Computed values

We ran r²SCAN+rVV10 on a neutral I vacancy in AgC₄NH₃I in No. 2 (60 atoms per supercell) and found that its net μ_spin per cell is 1 μ_B and its largest on-site spin moment is 0.056 μ_B.

When the (010) TlAg₂AsS₄ surface in No. 23 (slab thickness = 6.8 Å) is calculated with WC (remark: doubtful: it includes the strain energy of another functional's geometry), the surface formation energy is 0.22 J/m².

When the (110) Zn₂Hf₃ surface in No. 123 (slab thickness = 9.1 Å) is calculated with HSE06 hybrid DFT (remark: doubtful: it includes the strain energy of another functional's geometry), the surface formation energy is 1.88 J/m².

When Co₆VMn₂Ge₃ in No. 71 is calculated with SevenNet-0 (machine-learned potential) (remark: doubtful: the reference from which the result counts may be unsound), the mixing energy relative to MnCo₂Ge and VCo₂Ge in the Fm3̄m structure is -4.165 meV atom⁻¹.

We ran DFT (PBEsol) on Ta substituting for Al in WAlO4 in C2/m (1 in 6) and found that its energy of substitution is 1.64 eV.

When the (010) K₂S₂O₅ surface in No. 11 (slab thickness = 6.1 Å) is calculated with DFT (PBEsol), the E_vac − E_CBM is 2.26 eV.

We ran r²SCAN-L on Sn₂Au₉Ca₃ in No. 12 (remark: doubtful: it includes the strain energy of another functional's geometry) and found that its formation enthalpy is -0.48 eV atom⁻¹.

We ran DFT (PBEsol) on the (112̄0) ScInO₃ surface in No. 160 (slab thickness = 3.4 Å) and found that its theoretical band gap is 2.14 eV.

When Sn substituting for I (site 2 of 2) in a sheet of LiInI4O12 (1 in 8) is calculated with DFT-LDA (remark: doubtful), the ionisation energy is 7.26 eV.

We ran PET-OMat-S (machine-learned potential) on As₁₄Au₂Te₁₉ in No. 1 (dopant pair: middle) (remark: doubtful: it includes the strain energy of another functional's geometry) and found that its pair interaction energy (negative = attractive) is -0.567 eV.

We ran MS1 on the (101) Ag₄HfSc surface in No. 123 (slab thickness = 13.0 Å) and found that its DOS near E_F (about ±0.2 eV) is 0.762 states/eV per atom.

We ran MGGAC on a (001)-oriented film of Pd₄W (thickness of about 8 Å, with substitution of the outermost Pd by Pt) and found that its electron work function is 5.31 eV.

We ran vdW-DF-cx on PbSnZnRh₄Fe in No. 119 and found that its theoretical band gap is 0.00 eV.

We ran BLYP on the (010) surface of Mg2ZnSi in Amm2 (11.7 Å film) (remark: doubtful: it includes the strain energy of another functional's geometry) and found that its surface formation energy is 0.60 J/m².

We ran MS1 on a neutral Li antisite on the Nb site in NbLi₅O₅ in No. 15 (44-site supercell, all Δμ = 0 relative to the elemental phases) (remark: doubtful: it includes the strain energy of another functional's geometry) and found that its defect formation energy is 11.02 eV.

We ran HSE06 hybrid DFT on a neutral Co interstitial in CoSrSeO₆ in No. 149 (27 atoms per supercell) and found that its net μ_spin per cell is 0.000 μ_B and its largest on-site spin moment is 0.000 μ_B.

We ran HSE06 hybrid DFT on the (101̄0) NiSrO₃ surface in No. 186 (slab thickness = 9.3 Å) and found that its surface formation energy is 0.62 J/m².

We ran HSEsol on the (001) Al₂AuCa surface in No. 63 (slab thickness = 7.0 Å) (remark: doubtful) and found that its DOS near E_F (about ±0.2 eV) is 0.456 states/eV per atom.

We ran SevenNet-l3i5 (machine-learned potential) on SnGa₃Al₂Ag₂Ba₂ in No. 5 and found that its Voigt–Reuss–Hill shear modulus is 14.13 GPa, its VRH-averaged elastic modulus E is 38.65 GPa, its maximum phonon frequency at Γ (simulation cell) is 215.9 1/cm, its mixing energy relative to BaAgAlGa₂ and BaAgAlSn₂ in the Imm2 structure is -14.97 meV atom⁻¹, its VRH Poisson's ratio is 0.368 and its longitudinal acoustic velocity (polycrystalline average) is 3.393 km s⁻¹.

When a neutral Hf vacancy in HfZr2N in Immm (36-atom cell) is calculated with r2SCAN meta-GGA, the DOS near E_F (about ±0.4 eV) is 0.621 states/eV per atom.

When Sn₂In₆AgAu₇ in No. 25 is calculated with r²SCAN-L, the DOS near E_F (about ±0.4 eV) is 0.325 states/eV per atom.

When the (010) Sc₆GeTe₅ surface in No. 12 (slab thickness = 18.3 Å) is calculated with HSEsol (remark: doubtful: it includes the strain energy of another functional's geometry), the surface formation energy is 0.70 J/m².

When a neutral Ga vacancy (site 3 of 4) in Ga₉ScY₂ in No. 123 (48 atoms per supercell) is calculated with HISS, the DOS near E_F (about ±0.4 eV) is 0.306 states/eV per atom.

When the (001) AgCr₂S₄ surface in No. 12 (slab thickness = 5.3 Å) is calculated with r2SCAN meta-GGA (remark: doubtful), the magnetic moment is 0.14 μB per atom.

We ran r2SCAN meta-GGA on ordered Ba₀.₇₅Sr₀.₂₅Au in No. 229 and found that its DOS near E_F (about ±0.4 eV) is 0.720 states/eV per atom.

When a neutral S vacancy (site 1 of 3) in W₃NbS₃Se₅ in No. 156 (36 atoms per supercell) is calculated with GFN1-xTB (tight binding) (remark: doubtful: it relaxed to a cell whose proportions differ from the given one's by over 8%), the DOS near E_F (about ±0.4 eV) is 0.370 states/eV per atom.

We ran DFT (PBEsol) on ordered Mg₀.₅Cd₀.₅S in No. 8 and found that its bulk modulus B is 60 GPa.

We ran r²SCAN+SOC on the (100) alpha-AuTi surface (slab thickness = 5.0 Å) and found that its theoretical band gap is 0.00 eV.

We ran HSE12s+SOC on NbTi₂ScC₄ in No. 74 and found that its theoretical band gap is 0.00 eV.

We ran HSEsol on a neutral Sn interstitial in Sn₄Ni₃PdSr₂ in No. 115 (30 atoms per supercell) and found that its DOS near E_F (about ±0.4 eV) is 0.401 states/eV per atom.

When Pt₂MnZr in No. 119 is calculated with r2SCAN meta-GGA (remark: doubtful: it includes the strain energy of another functional's geometry), the formation enthalpy is -0.92 eV atom⁻¹.

When the (110) Ni₅PdFe₄ surface in No. 47 (slab thickness = 8.2 Å) is calculated with DFT (PBEsol), the average nearest-neighbor distance is 2.432 Å, the height difference between the highest and lowest nuclei in the film is 6.404 Å and the shortest interatomic distance is 2.398 Å.